Calculated properties

Calculations on RuCo3NiAg3 (P1) with PBEsol yield a mean Ni–neighbor distance (12 nearest neighbors) of 2.588 Å. With HSE06, we obtain for SrCa2In2Ge(010) (Cmcm, #63) (5.8 Å film) (remark: doubtful: it includes the strain energy of another functional's geometry) a surface energy of 0.42 J/m². Calculations on CoO(10-10) (P6_3mc, #186) (9.3 Å film) with PBEsol (remark: not the ground state) yield an average distance from each atom to its closest neighbor of 1.862 Å, a height difference between the highest and lowest nuclei in the film of 8.608 Å and a closest atom–atom distance of 1.827 Å. With PET-OMat-S (machine-learned potential), we obtain for VMoN(100) (P4/nmm, #129) (4.3 Å film) a surface energy of 2.33 J/m². With PBEsol, we obtain for Si substituting for P in BeGePAs (Cc) (1 in 8) a substitution energy E_sub of 1.53 eV. Calculations on a neutral Se-site vacancy (next to 6 Pb) in Pb5SnS4Se2 (Pm, #6) (24-atom cell) with optB88-vdW yield a calculated energy of the lowest unoccupied state relative to the highest occupied state of 0.000 eV. With PBEsol, we obtain for CaYTeSe(11-20) (R3m, #160) (8.4 Å film) a work function Φ of 2.95 eV. Calculations on the (100) surface of SrNi2Sb2 (P4/nmm) (6.7 Å film) with PET-OMat-S (machine-learned potential) yield a surface energy of 0.67 J/m². Calculations on Rh2Pt(0001) (P-3m1, #164) (19.9 Å film) with PBEsol yield a D(E) averaged from about 0.2 eV below to about 0.2 eV above E_F of 1.659 states/eV per atom. With r2SCANh, we obtain for Sn2O3 (R-3, #148) a median optical transition energy of 7.200 eV. Calculations on CoNiZnGe(110) (F-43m, #216) (4.0 Å film) with HSE12s (remark: doubtful: it includes the strain energy of another functional's geometry) yield a surface energy of 1.04 J/m². Calculations on Si substituting for Se in 1T-SnSe2 (P-3m1) (1 in 18) with rVV10 yield a substitution energy E_sub of 1.42 eV.